Simulation summary

1. BaPt4In (F-43m): TASK (remark: doubtful) density of electronic states g(E) within roughly 0.4 eV on either side of the Fermi level 0.291 states/eV per atom